Formula  System  Functional  Remark  Mean ICOHP in the starting surface of the silicon–silicon back bonds that remain intact, surface Si subsequently bonded to 1 added F [eV]  ⟨ICOHP⟩ of intact Si–Si backbonds, after modification, surface Si with 1 added F [eV]
(2×1)-reconstructed Si(100) with one Cl on every dimer atom after Cl→F exchange of 3.4 per nm²  1.18 nm² slab cell  r2SCAN+rVV10  from a provisional projection  -5.29  -5.43